| crystal | symmetry | method | volume per atom [A^3/atom] |
|---|---|---|---|
| CdHgS2 | F-43m | Stillinger-Weber (force field) | 25.0 |